Computed values

With DFT-r2SCAN, we obtain for Ti2Nb3Fe10Sn5 (Imm2) a bulk elastic modulus of 137 GPa.
Calculations on Ti4O3N (Pm-3m) with DFT-r2SCAN yield a bulk elastic modulus of 230 GPa.
Calculations on NiCuCd2Zn2 (Amm2) with r2SCAN+rVV10 yield a bulk elastic modulus of 118 GPa.
With r2SCAN+rVV10, we obtain for NaFeSe2 (R3) a bulk elastic modulus of 19 GPa.
Calculations on FePtGa (P6_3/mmc) with DFT-r2SCAN yield a bulk elastic modulus of 175 GPa.
Calculations on Mo4Fe4GeSi3 (Pm) with DFT-r2SCAN yield a bulk elastic modulus of 203 GPa.
With r2SCAN+rVV10, we obtain for Zn2SnSbAsTe (P3m1) a bulk elastic modulus of 53 GPa.
Calculations on Cd3MnFe7GaS16 (C2) with DFT-r2SCAN yield a bulk elastic modulus of 36 GPa.
Calculations on FeRu2P3 (Pnma) with DFT-r2SCAN yield a bulk elastic modulus of 191 GPa.
Calculations on Rh3PtIn2Sb2 (Pm) with r2SCAN+rVV10 yield a bulk elastic modulus of 123 GPa.
With r2SCAN+rVV10, we obtain for Sn3Sb4 (P-43m) a bulk elastic modulus of 35 GPa.
Calculations on MnGeO4 (I4_1md) with r2SCAN+U yield a bulk elastic modulus of 250 GPa.
With r2SCAN+rVV10, we obtain for Na4MgWO6 (C2/c) a bulk elastic modulus of 95 GPa.
With DFT-r2SCAN, we obtain for TiMo2Si (P4_2/mmc) a bulk elastic modulus of 222 GPa.
Calculations on B-Ta2O5 with r2SCAN+rVV10 yield a bulk elastic modulus of 142 GPa.
Experimentally, FeGaO3 (Pna21) has a bulk modulus of 226 GPa (Pc2_1n). Calculations on orthorhombic FeGaO3 with DFT-r2SCAN yield a bulk elastic modulus of 192 GPa.
Calculations on TeSe2 (C2) with r2SCAN+D4 yield a bulk elastic modulus of 19 GPa.
With DFT-r2SCAN, we obtain for LiAl2O3F (R-3m) a bulk elastic modulus of 145 GPa.
With r2SCAN+rVV10, we obtain for Ba5Sb4 (Cmce) a bulk elastic modulus of 31 GPa.
With DFT-r2SCAN, we obtain for La3NiAlSe7 (P63) a bulk elastic modulus of 50 GPa.
Calculations on ScV3O6 (P1) with r2SCAN+U yield a bulk elastic modulus of 209 GPa.
Calculations on MgTcB4 (Cmmm) with DFT-r2SCAN yield a bulk elastic modulus of 215 GPa.
Calculations on ScAl2Mo3O9 (P-3) with r2SCAN+U yield a bulk elastic modulus of 214 GPa.
With DFT-r2SCAN, we obtain for NbCr2C2 (R-3m) a bulk elastic modulus of 156 GPa.